HSE06 hybrid DFT run on amorphous La2O3, Se on O's site, mean over sites (remark: this method missed its lab check; a learned potential made the glass) finished: vertical level above valence band (charge +2 to +1) = 4.34 eV, vertical level below conduction band (charge +2 to +1) = 0.36 eV, vertical level above valence band (charge +1 to 0) = 2.83 eV, vertical level below conduction band (charge +1 to 0) = 1.88 eV, vertical level above valence band (charge 0 to +1) = 0.16 eV, vertical level below conduction band (charge 0 to +1) = 4.54 eV
HSE06 hybrid DFT run on melt-quenched amorphous HfO2, Si on the O site (Si_O), mean over sites (remark: this method missed its lab check; a learned potential made the glass) finished: vertical level above valence band (charge +1 to +2) = 2.22 eV, vertical level below conduction band (charge +1 to +2) = 3.44 eV, vertical level above valence band (charge +1 to 0) = 4.52 eV, vertical level below conduction band (charge +1 to 0) = 1.13 eV, vertical level above valence band (charge 0 to +1) = 2.75 eV, vertical level below conduction band (charge 0 to +1) = 2.90 eV
HSE06 hybrid DFT run on melt-quenched amorphous In2O3, Y on the In site (Y_In), mean over sites (remark: this method missed its lab check; a learned potential made the glass; only 3 of 6 sites gave a value) finished: vertical level above valence band (charge +1 to 0) = 2.08 eV, vertical level below conduction band (charge +1 to 0) = 0.08 eV
HSE06 hybrid DFT run on melt-quenched amorphous Si3N4, Si on the N site (Si_N), mean over sites (remark: this method missed its lab check in oxides; a learned potential made the glass) finished: vertical level above valence band (charge -1 to 0) = 1.02 eV, vertical level below conduction band (charge -1 to 0) = 3.25 eV